Simulation summary

We ran AM05 on tetragonal Se3Sn4Ta4Te [I4mm, #107] and found that its density of states within about 0.4 eV of the Fermi level is 0.439 states/eV per atom.